We ran HSE06 hybrid DFT on La on Hf's site near the interface of monoclinic HfO2(001) on amorphous SiO2 (interface 2 + 0.9 Å into m-HfO2, 7 oxygen neighbours) (remark: one site in one model; involves a charge at which the stack's own anions bond to each other; this method missed its lab check) and found that its effective correlation energy U for defect charge q = 0 is -0.05 eV.